Within HSE06, Na on Ga's site in beta-Ga2O3 (C2/m) (in its lowest form at each charge) (remark: not checked against measurements) is found to have a lowest diagonal component of the elastic dipole tensor in its principal axes, for charge state -2 and a Fermi level at the valence band edge (positive if it swells the crystal) of 10.0 eV, a middle eigenvalue of the elastic dipole tensor, charge state -2, EF at the valence band maximum (positive for lattice expansion) of 10.7 eV and a largest principal elastic dipole component, q = -2, Fermi level referenced to and set at the VBM (positive sign for lattice dilation) of 12.2 eV.
Within r²SCAN, Ge on N's site in wurtzite GaN (P63mc) (in its lowest form at each charge) (remark: not checked against measurements) is found to have a lowest principal value of the force dipole tensor at defect charge q = 0 (positive when it dilates the crystal) of 17.2 eV, a middle principal value of the elastic dipole tensor Pij at q = 0 (positive = expands the crystal) of 23.9 eV and a largest principal value of the elastic dipole tensor in charge state 0 (positive for lattice expansion) of 25.8 eV.
Within r²SCAN, N on O's site next to Si on Hf's site in monoclinic HfO2 (P21/c) (in its lowest form at each charge) (remark: not checked against measurements) is found to have a lowest diagonal component of the elastic dipole tensor in its principal axes, for charge state +3 and a Fermi level at the valence band edge (positive if it swells the crystal) of -8.3 eV, a middle eigenvalue of the elastic dipole tensor, charge state +3, EF at the valence band maximum (positive for lattice expansion) of 0.6 eV and a largest principal elastic dipole component, q = +3, Fermi level referenced to and set at the VBM (positive sign for lattice dilation) of 2.0 eV.
The C interstitial next to a substitutional N impurity in diamond cubic Si (charge-state-specific ground-state geometry) was studied in HSE06, where its lowest diagonal component of the elastic dipole tensor in its principal axes, for charge state -1 and a Fermi level at the valence band edge (positive if it swells the crystal) equals -24.8 eV, its middle eigenvalue of the elastic dipole tensor, charge state -1, EF at the valence band maximum (positive for lattice expansion) equals -14.1 eV and its largest principal elastic dipole component, q = -1, Fermi level referenced to and set at the VBM (positive sign for lattice dilation) equals -3.5 eV.
The H interstitial next to a F atom occupying an O lattice site in θ-Al₂O₃ (charge-state-specific ground-state geometry) was studied in DD-r²SCAN (remark: not checked against measurements), where its lowest diagonal component of the elastic dipole tensor in its principal axes, for charge state -2 and a Fermi level at the valence band edge (positive if it swells the crystal) equals 6.3 eV, its middle eigenvalue of the elastic dipole tensor, charge state -2, EF at the valence band maximum (positive for lattice expansion) equals 12.2 eV and its largest principal elastic dipole component, q = -2, Fermi level referenced to and set at the VBM (positive sign for lattice dilation) equals 24.3 eV.
Within r²SCAN, the Ga vacancy next to a Sn atom occupying a Ga lattice site in ZnGaInO₄ (P2/m, #10) (ordered cation sublattice, most stable configuration taken separately for each charge state) (remark: not checked against measurements) is found to have a lowest diagonal component of the elastic dipole tensor in its principal axes, for charge state -2 and a Fermi level at the valence band edge (positive if it swells the crystal) of 5.5 eV, a middle eigenvalue of the elastic dipole tensor, charge state -2, EF at the valence band maximum (positive for lattice expansion) of 12.7 eV and a largest principal elastic dipole component, q = -2, Fermi level referenced to and set at the VBM (positive sign for lattice dilation) of 18.7 eV.
Within r²SCAN, a Pt-vacancy complex in fcc Ir (Fm3̄m, #225) (in the most stable geometry along its diffusion pathway) (remark: the same calculation in PBEsol missed its lab check) is found to have a lowest principal elastic dipole moment (positive sign: defect expands the lattice) of -10.6 eV, a middle principal value of the elastic dipole tensor Pij (positive = expands the crystal) of -10.2 eV and a maximum eigenvalue of the elastic dipole tensor Pij (positive = expansive) of -10.1 eV.
Within r²SCAN, Co on Ta's site in θ-TaN (P-6m2) (remark: not checked against measurements) is found to have a lowest principal elastic dipole moment (positive sign: defect expands the lattice) of -10.0 eV, a middle principal value of the elastic dipole tensor Pij (positive = expands the crystal) of -3.3 eV and a maximum eigenvalue of the elastic dipole tensor Pij (positive = expansive) of -3.3 eV.
The H interstitial next to a C atom occupying a N lattice site in 2H-AlN (charge-state-specific ground-state geometry) was studied in r²SCAN (remark: not checked against measurements), where its lowest principal value of the force dipole tensor at defect charge q = 0 (positive when it dilates the crystal) equals 2.8 eV, its middle principal value of the elastic dipole tensor Pij at q = 0 (positive = expands the crystal) equals 8.0 eV and its largest principal value of the elastic dipole tensor in charge state 0 (positive for lattice expansion) equals 8.2 eV.
The B interstitial in 4H-SiC (charge-state-specific ground-state geometry) was studied in DD-r²SCAN (remark: not checked against measurements), where its lowest diagonal component of the elastic dipole tensor in its principal axes, for charge state +2 and a Fermi level at the valence band edge (positive if it swells the crystal) equals 3.3 eV, its middle eigenvalue of the elastic dipole tensor, charge state +2, EF at the valence band maximum (positive for lattice expansion) equals 3.3 eV and its largest principal elastic dipole component, q = +2, Fermi level referenced to and set at the VBM (positive sign for lattice dilation) equals 5.3 eV.
Si on Cu's site in θ-CuAl2 (I4/mcm) was studied in RPBE (remark: not checked against measurements), where its lowest principal elastic dipole moment (positive sign: defect expands the lattice) equals 1.3 eV, its middle principal value of the elastic dipole tensor Pij (positive = expands the crystal) equals 1.3 eV and its maximum eigenvalue of the elastic dipole tensor Pij (positive = expansive) equals 3.6 eV.
C on Si's site next to a vacancy of N in β-Si3N4 (P63/m) (in its lowest form at each charge) was studied in r²SCAN (remark: not checked against measurements), where its lowest diagonal component of the elastic dipole tensor in its principal axes, for charge state +1 and a Fermi level at the valence band edge (positive if it swells the crystal) equals -24.3 eV, its middle eigenvalue of the elastic dipole tensor, charge state +1, EF at the valence band maximum (positive for lattice expansion) equals -22.1 eV and its largest principal elastic dipole component, q = +1, Fermi level referenced to and set at the VBM (positive sign for lattice dilation) equals -2.3 eV.
Zn on W's site next to a vacancy of W in W (Im-3m) (in the lowest form on its migration path) was studied in r²SCAN (remark: the same calculation in PBEsol missed its lab check), where its lowest principal elastic dipole moment (positive sign: defect expands the lattice) equals -16.6 eV, its middle principal value of the elastic dipole tensor Pij (positive = expands the crystal) equals -13.0 eV and its maximum eigenvalue of the elastic dipole tensor Pij (positive = expansive) equals -13.0 eV.
Within HSEsol, a zirconium–oxygen divacancy in ordered Hf₀.₅Zr₀.₅O₂ (Pc, #7) (ordered alloy, ground-state structure in each charge state) (remark: not checked against measurements) is found to have a lowest diagonal component of the elastic dipole tensor in its principal axes, for charge state -4 and a Fermi level at the valence band edge (positive if it swells the crystal) of 2.9 eV, a middle eigenvalue of the elastic dipole tensor, charge state -4, EF at the valence band maximum (positive for lattice expansion) of 17.2 eV and a largest principal elastic dipole component, q = -4, Fermi level referenced to and set at the VBM (positive sign for lattice dilation) of 18.0 eV.
Within DD-r²SCAN, a Ge atom occupying an In lattice site in bixbyite In₂O₃ (charge-state-specific ground-state geometry) (remark: not checked against measurements) is found to have a lowest diagonal component of the elastic dipole tensor in its principal axes, for charge state +1 and a Fermi level at the valence band edge (positive if it swells the crystal) of -13.5 eV, a middle eigenvalue of the elastic dipole tensor, charge state +1, EF at the valence band maximum (positive for lattice expansion) of -13.5 eV and a largest principal elastic dipole component, q = +1, Fermi level referenced to and set at the VBM (positive sign for lattice dilation) of -9.3 eV.
The Al vacancy in zinc-blende AlAs (charge-state-specific ground-state geometry) was studied in r²SCAN (remark: the same atoms are lower as another defect; the spin is unsure; not checked against measurements), where its lowest diagonal component of the elastic dipole tensor in its principal axes, for charge state +1 and a Fermi level at the valence band edge (positive if it swells the crystal) equals -1.0 eV, its middle eigenvalue of the elastic dipole tensor, charge state +1, EF at the valence band maximum (positive for lattice expansion) equals 1.5 eV and its largest principal elastic dipole component, q = +1, Fermi level referenced to and set at the VBM (positive sign for lattice dilation) equals 1.5 eV.